Co1 N2 Sc1 in R-3m
functional: r2SCAN
computed band-gap energy: 0.82 eV

calcium metagermanate perovskite in Pnma
functional: HSE06
computed band-gap energy: 3.89 eV